Calculated properties

Formula & Symmetry & System & Theory & Remark & Result \\
\hline
SnNiCoSi & P4mm & (110) facet, 6.8 Å slab & PBEsol & - & density of electronic states g(E) within roughly 0.2 eV on either side of the Fermi level 0.684 states/eV per atom \\
Ta₆C₅Si & C2/m & (100) facet, 9.7 Å slab & PBE & - & density of electronic states g(E) within roughly 0.2 eV on either side of the Fermi level 0.374 states/eV per atom \\
PtTiSiGe & Pmn2₁ & - & r²SCAN & - & density of electronic states g(E) within roughly 0.2 eV on either side of the Fermi level 0.374 states/eV per atom \\
NbTa₂N₃ & - & film with its surfaces parallel to the (101̄0) planes, approximately 9 Å thick, indexed in the ordered unit cell, with C on the outermost N sites & LDA & - & density of electronic states g(E) within roughly 0.2 eV on either side of the Fermi level 0.424 states/eV per atom \\
ε-FeSi-type NiSi & - & (001) facet, 6.7 Å slab & LDA & - & density of electronic states g(E) within roughly 0.2 eV on either side of the Fermi level 0.377 states/eV per atom \\
InBNAs & R3m & - & PBEsol & - & density of electronic states g(E) within roughly 0.2 eV on either side of the Fermi level 0.040 states/eV per atom \\
AgAl & R-3m & (11-20) surface, 8.8 Å film & PBEsol & - & density of electronic states g(E) within roughly 0.2 eV on either side of the Fermi level 0.412 states/eV per atom \\
ordered TiGe₀.₅Si₁.₅ & C2 & - & PBE & - & density of electronic states g(E) within roughly 0.2 eV on either side of the Fermi level 0.355 states/eV per atom \\
rock salt TiC & Fm3̄m & (001) facet, 13.0 Å slab & PBE & - & density of electronic states g(E) within roughly 0.2 eV on either side of the Fermi level 0.135 states/eV per atom \\
Ce2O3 & P-3m1 & (0001) surface, 5.9 Å film & revPBE & - & density of electronic states g(E) within roughly 0.2 eV on either side of the Fermi level 2.192 states/eV per atom; electron spin polarization in an energy window around EF 99.57 %; largest on-site spin moment 0.857 μB \\
GaHf₂ & I4/mcm & (101) facet, 10.4 Å slab & PBE & - & density of electronic states g(E) within roughly 0.2 eV on either side of the Fermi level 0.946 states/eV per atom \\
ZrTiSi2 & Pmn21 & (100) surface, 5.6 Å film & WC & - & density of electronic states g(E) within roughly 0.2 eV on either side of the Fermi level 0.543 states/eV per atom \\
ZnMg₂ & - & film with its surfaces parallel to the (001) planes, approximately 10 Å in thickness, {0001}-oriented in the parent hexagonal frame, indium in place of the outermost magnesium & PBEsol & doubtful & density of electronic states g(E) within roughly 0.2 eV on either side of the Fermi level 0.413 states/eV per atom \\
RuIr & Pmmn & (001) surface, 19.0 Å film & revPBE & - & density of electronic states g(E) within roughly 0.2 eV on either side of the Fermi level 1.217 states/eV per atom \\
rock salt ScP & - & (001) facet, 10.5 Å slab & rSCAN & - & density of electronic states g(E) within roughly 0.2 eV on either side of the Fermi level 0.084 states/eV per atom \\
NiCo₂FeB₂ & Fmm2 & (110) facet, 3.6 Å slab & PBEsol & - & density of electronic states g(E) within roughly 0.2 eV on either side of the Fermi level 0.973 states/eV per atom; electron spin polarization in an energy window around EF -59.59 %; largest on-site spin moment 2.514 μB \\
In & Im3̄m & (001) facet, 7.4 Å slab & r²SCAN & doubtful & density of electronic states g(E) within roughly 0.2 eV on either side of the Fermi level 0.345 states/eV per atom \\
ordered W₀.₅Mo₀.₅Ge & P3̄m1 & (101̄0) facet, 8.2 Å slab & PBEsol & - & density of electronic states g(E) within roughly 0.2 eV on either side of the Fermi level 0.719 states/eV per atom \\
Zintl phase TlNa & - & (001) facet, 11.2 Å slab & PBEsol & doubtful & density of electronic states g(E) within roughly 0.2 eV on either side of the Fermi level 0.432 states/eV per atom \\
NiAl & P6/mmm & - & LDA & - & density of electronic states g(E) within roughly 0.2 eV on either side of the Fermi level 0.373 states/eV per atom \\
WNbTe₄ & Cm & ultrathin sheet, 2-layer slab & LDA & - & density of electronic states g(E) within roughly 0.2 eV on either side of the Fermi level 0.556 states/eV per atom \\
Ru2CuAl6 & C2/m & (100) surface, 12.5 Å film & r²SCAN & - & density of electronic states g(E) within roughly 0.2 eV on either side of the Fermi level 0.358 states/eV per atom \\
SrSnP & P4/nmm & (100) surface, 4.3 Å film & PW91 & - & density of electronic states g(E) within roughly 0.2 eV on either side of the Fermi level 0.346 states/eV per atom \\
Ni₄Pt & C2/m & - & PBEsol & - & density of electronic states g(E) within roughly 0.2 eV on either side of the Fermi level 1.572 states/eV per atom; electron spin polarization in an energy window around EF -73.95 %; largest on-site spin moment 0.654 μB \\
SnZnCo₂ & P4/mmm & (110) facet, 8.6 Å slab & PBEsol & - & density of electronic states g(E) within roughly 0.2 eV on either side of the Fermi level 0.881 states/eV per atom; electron spin polarization in an energy window around EF -12.82 %; largest on-site spin moment 0.138 μB \\
corundum-type Ti2O3 & R-3c & (0001) surface, 7.0 Å film & PBE & - & density of electronic states g(E) within roughly 0.2 eV on either side of the Fermi level 1.262 states/eV per atom \\
ZrN & P6₃/mmc & (112̄0) facet, 11.1 Å slab & WC & - & density of electronic states g(E) within roughly 0.2 eV on either side of the Fermi level 0.561 states/eV per atom \\
MoGeSi & Cmcm & - & PBE & doubtful & density of electronic states g(E) within roughly 0.2 eV on either side of the Fermi level 0.135 states/eV per atom \\
FeB & Pnma & (001) facet, 7.9 Å slab & PBEsol & - & density of electronic states g(E) within roughly 0.2 eV on either side of the Fermi level 0.664 states/eV per atom; electron spin polarization in an energy window around EF -42.64 %; largest on-site spin moment 1.837 μB \\
C38-type AlMnGe & - & (100) facet, 9.6 Å slab & optB86b-vdW & - & density of electronic states g(E) within roughly 0.2 eV on either side of the Fermi level 0.571 states/eV per atom; electron spin polarization in an energy window around EF -15.95 %; largest on-site spin moment 2.490 μB \\
NiPdSi₂ & Pmn2₁ & (100) facet, 8.5 Å slab & PBE & - & density of electronic states g(E) within roughly 0.2 eV on either side of the Fermi level 0.411 states/eV per atom \\
CdAgLi₂ & F4̄3m & - & r²SCAN+D3(BJ) & - & density of electronic states g(E) within roughly 0.2 eV on either side of the Fermi level 0.345 states/eV per atom; mean carrier speed at the Fermi energy 9.772 10⁵ m/s \\